Compound, Case, Functional, Remark, Outward kinetic energy left to the MgF4 once it has escaped (estimated after a recoil of 26.27 eV) [eV]
bare MgO(100) modified by 2:1 F-for-O replacement (11.4/nm²), "recoil ejection of MgF4 from the surface, kick along the outward normal to the group MgF4 as a whole with ligands that it shared with its neighbours, which has 1 Mg-F and 7 F-Mg bonds to the surface and whose Mg lies 0.45 Å below the highest atom, 1.41 nm² cell at 0 K", r2SCAN molecular dynamics, not checked against measurements, 3.86